Simulation summary

[r2SCAN+D3(BJ)] ordered ZrS1.5Se0.5 (#12), nanosheet, 2-layer: cleavage energy = 0.33 J/m2
[DFT-LDA] Al5As4Bi (#82): calculated band-gap energy = 1.18 eV
[hybrid DFT (HSE06)] Pb2CdSnSe4 (R-3m), neutral Se vacancy (next to 3 Cd and 3 Pb), 32-atom cell: average outward relaxation of the first-neighbor shell around the defect = -0.042 Å, largest displacement magnitude among host-lattice atoms = 0.350 Å
[DFT (PBEsol)] ZrAg4 (#71): volume = 17.5 Å³/atom
[hybrid DFT (HSE06)] Ag2HgSnSTe3 (#8), Pb-on-Sn substitution, 1/4 substitution: calculated widest DOS gap near the Fermi level EF = 0.232 eV, calculated energy gap between occupied and unoccupied states = 0.232 eV
[HSE03] (110) Mg2CdN2 surface (#139), 6.6 Å thick film: calculated band-gap energy = 1.21 eV
[OFR2] TaNb2WS8 (#160): electronic DOS in a window of about ±0.4 eV centered on the Fermi energy = 0.523 states/eV per atom
[GAM] Au6Zn8Ga (R-3), (0001) surface, 10.7 Å film (remark: doubtful: it includes the strain energy of another functional's geometry): E_surf = 0.65 J/m2
[DFT (PBEsol)] (100) HfWO4 surface (#109), 10.2 Å thick film: E_surf = 1.10 J/m2
[rev-vdW-DF2] Mg2FeCo3 (#166), neutral Co on the Fe site, 24-atom cell, μi = μi(pure element) (remark: doubtful: it includes the strain energy of another functional's geometry): energy of formation = -0.10 eV
[DFT (r2SCAN)] V2TaNbO8 (Immm): cell length a = 6.042 Å, unit cell dimension b = 6.563 Å, length of lattice vector c = 6.683 Å
[DFT (r2SCAN)] Mg2Ni3As (P63/mmc), Ag substituting for Mg, 1 in 12: electronic DOS in a window of about ±0.4 eV centered on the Fermi energy = 0.500 states/eV per atom